Al3Ir (No. 194), cleavage along the (0001) plane, Na3As-type structure, cut between atomic planes 1.24 Å apart, with Al outermost on both sides by r2SCAN+rVV10 on r2SCAN geometries (remark: not checked against measurements; r2SCAN probably overstates the clean faces' magnetism; may depend on the slab's thickness) -> relaxed work of separation (both faces together, in the 1×1 cell) 3.33 J/m²
Ti2N (No. 136), cleavage along the (100) plane, anti-rutile-type structure, with a stepped cut in a cell of 3.02 × 9.87 Å by RPBE on rescaled r2SCAN geometries (remark: not checked against measurements) -> relaxed work of separation (both faces together, for the lowest structure found in r2SCAN) 4.89 J/m²
GeO2 (No. 136), cleavage along the (100) plane, rutile-type structure, cut between atomic planes 0.50 Å apart, with O outermost on both sides by HSE06 on r2SCAN geometries (remark: not checked against measurements) -> relaxed work of separation (both faces together, in the 1×1 cell) 2.06 J/m²
MoP (No. 187), cleavage along the (10-10) plane, WC-type structure, cut between atomic planes 1.87 Å apart, with P outermost on one side and Mo on the other, reconstructed in a cell of 6.36 × 6.47 Å by r2SCAN+rVV10 on r2SCAN geometries (remark: not checked against measurements; r2SCAN probably overstates the clean faces' magnetism) -> relaxed work of separation (both faces together, for the lowest structure found in r2SCAN) 4.60 J/m²
SnO2 (P42/mnm), cleavage on the (101) plane, rutile-type structure, cut between atomic planes 1.03 Å apart, with O outermost on both sides by HSE06 on r2SCAN geometries (remark: not checked against measurements) -> relaxed work of separation (both faces together, in the 1×1 cell) 3.26 J/m²